Crystal & Case & Theory & Remark & Result \\
\hline
reaction 1/2 [CoCl2]2(g) + Si3H8(g) → CoSi2(s) + SiCl2(g) + 4 H2(g) & - & ωB97M(2) with measured sublimation enthalpies and rev-vdW-DF2's formation energy of the solid & the same calculation in ωB97M-V missed its lab check & ΔH_rxn(298 K) -2.30 eV \\
a-In–Ga–Zn–O with cation ratio In:Ga:Zn = 10:1:1 & In atom (bonded to 5 O; 3.96 Å from the defect) at interstitial H (charge -1; as H on metal; nearest metals Zn at 1.8 Å, In at 2.0 Å, In at 2.1 Å, Zn at 3.2 Å and In at 3.3 Å) & DFT (r2SCAN) & such values missed their lab check, which had only other elements; a learned potential made the glass; usually not the lowest form at this charge & ¹¹⁵In NMR quadrupolar coupling parameter C_Q 237 MHz; EFG asymmetry parameter η 0.55 \\